First-principles data

According to HSE06, the nitrogen–zirconium complex (N_i–Zr_Hf) in monoclinic hafnium oxide (charge 0, spin 1/2, about C1 symmetry, nucleus: Hf with 7 O at 2.09 to 2.29 Å and 1 N at 2.18 Å, 2.18 Å from the atom with the most spin) (remark: this charge is never the stable one; the isotropic part lacks core polarization) has a hafnium-177 hyperfine interaction tensor eigenvalue closest to zero of -8.68 MHz, a ¹⁷⁷Hf principal hyperfine coupling constant (middle by magnitude) of -10.6 MHz and a largest-magnitude principal value of the ¹⁷⁷Hf hyperfine tensor of -11.2 MHz.